We ran rVV10 on a (0001)-oriented surface of Sn [#194] (7.7 Å film, hydrogen-capped) and found that its ionization energy is 4.8 eV.
We ran GGA-PBE on a film, in (10-10) orientation, of Ca-Li compound CaLi2 (about 11 Å thick) and found that its density of states N(E) averaged over approximately E_F ± 0.2 eV is 0.724 states/eV per atom.
We ran GGA-PBEsol on a (10-10)-oriented surface of Co-Cu-Sn compound CoCuSn2 [#164] (13.8 Å film) and found that its surface energy σ is 1.3 J/m².
When Al4In2P3As3 [#8] is calculated with PET-OMat-S (machine-learned potential), the Hill-averaged shear modulus G_H is 36.79 GPa, the E_VRH is 93.19 GPa, the ω_max(Γ) of the simulation cell is 407.0 cm^-1, the E_mix (ref. In2PAs and Al2PAs, both Cm) is 15.93 meV per atom, the VRH Poisson's ratio is 0.267 and the empirically predicted hardness H_V is 5.555 GPa.
We ran r²SCAN on an As_S center (site 1 of 2) in InPS4 [#5] (under +0.75% of biaxial strain in the (100) plane, 25% As) and found that its total spin moment per cell is 1 μ_B and its maximum site-projected spin moment is 0.374 μ_B.
When VOTe [#65] is calculated with r²SCAN, the net magnetization is 0.5 μB per atom.
We ran PBE+D3(BJ) on a sheet of Cd2PCl [P3m1] (3 layers) and found that its mean nearest-neighbor separation is 2.547 Å, its thickness between the outermost atoms is 17.56 Å and its mean interlayer spacing ⟨d⟩ is 6.879 Å.
We ran PBE+D3(BJ) on a (110)-oriented surface of half-Heusler LiZnN (10.3 Å film) and found that its electron affinity χ is 3.1 eV.
We ran HSEsol on SiO2 [#33] and found that its calculated max. energy gap near E_F is 7.382 eV and its calculated ε(lowest unoccupied) − ε(highest occupied) is 7.382 eV. Experiment gives SiO2 (phase not stated) a band gap of 9.0 eV (indirect).
We ran PBE+U on calcium zirconium oxide (CaZrO3) [#74] and found that its m_e* is 0.69 m_e.
We ran r²SCAN on a (110)-oriented surface of calcium titanium manganese oxide (Ca2Ti2MnO8) [#12] (5.2 Å film) and found that its maximum site-projected spin moment is 2.501 μ_B.
When a (110)-oriented surface of tantalum titanium carbide (TaTiC2) [#123] (6.6 Å film) is calculated with GGA-PBE, the mean nearest-neighbor separation is 2.150 Å, the separation of the film's two opposite outermost atomic planes is 4.527 Å and the shortest interatomic contact is 2.084 Å.
When W substituting for Mo in a sheet of MoTe2 (1 in 12) is calculated with GGA-PBEsol, the electron affinity χ is 3.7 eV.
When nickel oxide (NiO) [#166] is calculated with GGA-PBEsol, the maximum site-projected spin moment is 1.290 μ_B. In the lab, it shows an ordered moment of 1.8 μB (NaCl type, rhombohedrally distorted, for Ni).
When a neutral V_Hg center in cadmium mercury telluride (Cd2HgTe3) [#119] (30-atom cell) is calculated with GGA-PBEsol, the mean radial displacement of the defect's first coordination shell (positive outward) is -0.317 Å and the largest host-atom relaxation distance is 0.318 Å.
When CuTiO2 [R-3m] is calculated with GGA-PBE, the cell volume per atom is 12 Å^3/atom.
We ran PET-OMat-S (machine-learned potential) on ordered ZnS0.75Te0.25 [#156] and found that its elastic constant C44 is 24.98 GPa, its VRH Poisson's ratio is 0.291, its longitudinal sound speed in the polycrystalline material is 4.622 km/s, its polycrystalline shear wave velocity is 2.509 km/s and its Debye temperature from elastic constants is 295.7 K.
We ran HSE06@PBE on a neutral O_i center in B2AsSb [#115] (32-atom cell) and found that its calculated max. energy gap near E_F is 1.232 eV and its calculated ε(lowest unoccupied) − ε(highest occupied) is 1.232 eV.
When a neutral V_Mg center (site 1 of 2) in ordered MgSn0.5Ge0.5O3 [#146] (40-atom cell) is calculated with r²SCAN, the calculated max. energy gap near E_F is 3.253 eV and the calculated ε(lowest unoccupied) − ε(highest occupied) is 0.099 eV.
When a sheet of HfSeTe [P3m1] (1 layer) is calculated with PBE+D3(BJ), the cleaving energy is 0.5 J/m².
We ran MS2 on a (100)-oriented surface of iridium cobalt silicide (IrCoSi2) [#4] (9.1 Å film) and found that its calculated band-gap energy is 0.0 eV.
When tin tungsten oxide (SnWO5) [#26] is calculated with GGA-PBE, the formation energy per atom is -1.8 eV atom⁻¹.
When indium gallium aluminum phosphide (In3GaAl2P6) [#1] is calculated with PET-OMAD-S (machine-learned potential), the formation energy per atom is -0.3 eV atom⁻¹.
We ran PET-OMat-S (machine-learned potential) on Ti3Cr2N5 [C2/m] and found that its formation energy per atom is -1.2 eV atom⁻¹.